First-principles data

- wurtzite aluminium nitride, Y_{Al}–Si_{Al}, C1 geometry, q = +1: HSE06 at r2SCAN's lattice interatomic distance d_Si–N from the defect Si, averaged over 4 adjacent N atoms 1.765 Å